* N on C's site near the interface of SiO2 on the polar faces of 4H-SiC, 3.9 Å into the 4H-SiC from interface 1, the Si face, (0001), of 4H-SiC against SiO2: HISS (remark: one site in one model; a metastable level in HSE06; the same calculation in HSE06 missed its lab check) (0/-1) charge transition level above the VBM of 4H-SiC 3.49 eV